Simulation summary

Formula  Space group  Case  Functional  Remark  Result  experimental value
yttrium indium aluminum nitride YInAl₂N₄  I-4, No. 82  neutral missing N atom, 40-atom cell, μi = μi(pure element)  r2SCAN+rVV10  doubtful: it includes the strain energy of another functional's geometry  E_f 3.8 eV  -
La-Ni-Pd-Zn compound La₂NiPdZn  Cm, No. 8  -  DFT-PBEsol  -  volume 21 Å³/atom  -
Ag5Cu4  C2/m  -  HISS  -  D(E) averaged from about 0.4 eV below to about 0.4 eV above EF 0.231 states/eV per atom  -
potassium copper niobium selenide K₂CuNbSe₄  Fddd, No. 70  -  r2SCAN+D3(BJ)-ATM  doubtful: it includes the strain energy of another functional's geometry  ΔEf -1.1 eV atom⁻¹  -
Y-Au-Zn compound Y₃Au₂Zn  P4/mmm, No. 123  (110) slab, slab thickness = 5.0 Å  DFT-PBEsol  -  E_surf 1.2 J m⁻²  -
Pd-Au-Sn compound PdAu₂Sn₆  C2/m, No. 12  (100) slab, slab thickness = 20.2 Å  HSE12s  -  D(E) averaged from about 0.2 eV below to about 0.2 eV above EF 0.392 states/eV per atom  -
CuCd₂GaTe₂S₂  C2, No. 5  -  DFT-r2SCAN  -  average electron effective mass 0.11 m0  -
LaYGeSe  R3m, No. 160  neutral Ge-on-Se antisite, 28-atom cell, μi = μi(pure element)  DFT-r2SCAN  -  E_f 3.5 eV  -
Pt-Ag compound Pt₂Ag₃  R-3m, No. 166  (10-11) slab, slab thickness = 7.2 Å  DFT-HSE06  -  D(E) averaged from about 0.2 eV below to about 0.2 eV above EF 0.364 states/eV per atom  -
ordered WS₁.₅Te₀.₅  -  two-dimensional structure  DFT-r2SCAN  doubtful  ionization potential (IP) 6.0 eV  -
ceria (cerium dioxide)  -  Nb-for-Ce substitution, on 1 of 8 sublattice sites  DFT-PBEsol  -  total spin moment per cell 1 μB; largest atomic spin magnetic moment 0.155 μB  -
Co-Pd-Al compound CoPd₄Al₅  P4/mmm, No. 123  (101) slab, slab thickness = 8.7 Å  PBEsol+DMFT  -  largest lasting magnetic moment of any d shell in the paramagnetic regime 0.314 μB; highest instantaneous on-site magnetic moment of the d electrons 1.360 μB; ratio of the quasiparticle effective mass to the band mass 1.188  -
L12 Pd3Sn  Pm-3m  Ga substituting for Pd, 1 in 24  DFT-HSE06  -  calculated ε(lowest unoccupied) − ε(highest occupied) 0.000 eV  -
Fe2Co2PtNi  P-3m1  -  PBEsol+SOC  -  D(E) averaged from about 0.2 eV below to about 0.2 eV above EF 0.599 states/eV per atom; largest atomic spin magnetic moment 2.705 μB; maximum absolute site-resolved orbital moment m_orb 0.083 μB  -
double perovskite Ca₂NiWO₆  -  -  PBEsol+DMFT  -  largest lasting magnetic moment of any d shell in the paramagnetic regime 1.853 μB; highest instantaneous on-site magnetic moment of the d electrons 1.898 μB  -
KHgC₂N₂I  Cmcm, No. 63  neutral I-on-Hg antisite, simulation box of 28 atoms  DFT-PBEsol  doubtful  total spin moment per cell 0.090 μB; largest atomic spin magnetic moment 0.016 μB  -
Sr2Zr2Sb2OF2  I4/mmm  (100) surface, 4.3 Å film  DFT-PBEsol  -  E_surf 0.9 J m⁻²  -
Li₂CuO₂ (lithium cuprate)  C2/m, No. 12  -  DFT-HSE06  -  calculated ε(lowest unoccupied) − ε(highest occupied) 2.937 eV; largest atomic spin magnetic moment 0.705 μB  Li2CuO2 (Immm): ordered moment 0.92 μB (for Cu, very low temperature)
copper germanide Cu₈Ge  I4/mmm, No. 139  (100) slab, slab thickness = 3.8 Å  DFT-r2SCAN  doubtful  D(E) averaged from about 0.2 eV below to about 0.2 eV above EF 0.352 states/eV per atom  -
Np-Ni-In compound Np₂Ni₂In  P4/mbm, No. 127  -  rVV10  not the ground state  D(E) averaged from about 0.2 eV below to about 0.2 eV above EF 2.043 states/eV per atom; spin polarisation near the Fermi level 65.52 %; largest atomic spin magnetic moment 3.433 μB  -
TaPt₂SSe₅  P3m1, No. 156  neutral missing Se atom (site 5 of 5), 36-atom cell, μi = μi(pure element)  HSE06+D3(BJ)  doubtful: it includes the strain energy of another functional's geometry  E_f 2.4 eV  -
TiHfPt2Se8  P2/m  -  DFT (LDA)  doubtful: it includes the strain energy of another functional's geometry  ΔEf -0.7 eV atom⁻¹  -
CaWO4  C2/c  Zr substituting for Ca, 1 in 4  DFT-PBEsol  doubtful: it relaxed to a cell whose proportions differ from the given one's by over 8%  ΔE_sub 2.0 eV  -
U2W  I4/mmm  (100) surface, 5.1 Å film  DFT-PBEsol  -  calculated energy band gap 0.0 eV  -